Computed values

HSE run on Mg3CdZn2Te6 in P1, tellurium-site sulfur (STe) (site 5 of 6), site fraction 1/24 finished: length of lattice vector a = 4.475 Å, lattice constant b = 8.983 Å, unit cell dimension c = 10.04 Å, ⟨dNN⟩ (dopant site, 4-fold coordination) = 2.529 Å, change in cell volume per atom = -1.490 %
HSE run on trinickel carbide (Ni3C) in P6_322, (11-20)-oriented surface, film thickness 9.0 Å finished: calculated band-gap energy = 0.00 eV
LDA run on RbSbS2 in P-1, sulfur-site arsenic (AsS) (site 4 of 4), site fraction 1/16 finished: total spin magnetic moment of the cell = 1.004 μB
HSE run on InMnF3 in C2/m, (100)-oriented surface, film thickness 21.6 Å (remark: not the ground state) finished: net spin moment = 1.00 μB/atom